Calculations on Pd9In2Sn (P-3m1) with PET-OMat-S (machine-learned potential) yield a lowest optical phonon at the zone centre (negative if imaginary) of 58.54 cm⁻¹.
Calculations on a 2D sheet of PbI2 (biaxially strained in plane by +2%) with PBE+D3(BJ) yield a lowest optical phonon at the zone centre (negative if imaginary) of 59.12 cm⁻¹.
Calculations on KCuH3 (#221) with LDA yield a lowest optical phonon at the zone centre (negative if imaginary) of 203.4 cm⁻¹.
With r²SCAN, we obtain for In2AlGaP3As (#25) a lowest optical phonon at the zone centre (negative if imaginary) of 67.86 cm⁻¹, a mean electronic relative permittivity of 9.365 and a long-wavelength refractive index (mean over directions) of 3.060.
Calculations on SiGe (Ama2) (-2% uniaxial strain along [010]) with GGA-PBEsol yield a lowest optical phonon at the zone centre (negative if imaginary) of 63.17 cm⁻¹.
With PET-OMat-S (machine-learned potential), we obtain for a 2D sheet of KBiCl4 a lowest optical phonon at the zone centre (negative if imaginary) of 34.20 cm⁻¹.
Calculations on ZnSc2O4 spinel with rigid-ion Morse (force field) yield a lowest optical phonon at the zone centre (negative if imaginary) of 177.5 cm⁻¹.
With GGA-PBEsol, we obtain for a 2D sheet of Pb2SSe (remark: doubtful) a lowest optical phonon at the zone centre (negative if imaginary) of 21.27 cm⁻¹.
With SevenNet-l3i5 (machine-learned potential), we obtain for BaTaAsO2 (#123) a lowest optical phonon at the zone centre (negative if imaginary) of -252.8 cm⁻¹.
With EAM (force field), we obtain for AgCuAl (P3m1) (at 3 GPa) a lowest optical phonon at the zone centre (negative if imaginary) of 80.50 cm⁻¹.
Calculations on Mg4As2Se (#187) with GGA-PBEsol yield a lowest optical phonon at the zone centre (negative if imaginary) of 29.16 cm⁻¹.
With vdW-DF-cx, we obtain for InAlPCl (#160) a lowest optical phonon at the zone centre (negative if imaginary) of 17.05 cm⁻¹.